First-principles data

formula & space group & case & functional & direction-averaged optical dielectric constant & polarization-averaged long-wavelength refractive index \\
\hline
monoclinic C12H30I4N2 & C2/m & external pressure of 6 GPa & PBEsol & 4.464 & 2.113 \\